According to HSE, tetragonal Na₇O₂I₃ (I4/mmm) has a calculated electronic band gap of 3.56 eV. At the HSE level, orthorhombic Sn₂IF₃ (Cmcm) shows a calculated electronic band gap of 3.25 eV. At the HSE level, orthorhombic UO₂ (Cmce) shows a calculated electronic band gap of 2.74 eV. Experimentally, UO2 (Fm-3m) has a band gap of 1.87 eV (approximate value). At the HSE level, rhombohedral ZrVF₆ (R3̄) shows a calculated electronic band gap of 3.32 eV. According to r²SCAN, hexagonal SrLaNi₂As₂ (P6₃/mmc) has a calculated electronic band gap of 0.00 eV. At the r2SCAN0 level, rhombohedral CaSiF₆ (R3̄m) shows a calculated electronic band gap of 11.60 eV. According to r2SCAN+rVV10, tetragonal Lu₂O₂Te (I4/mmm) has a calculated electronic band gap of 0.97 eV. According to GGA-PBE, hexagonal Ti₂SnB₂ (P6̄m2) has a calculated electronic band gap of 0.00 eV.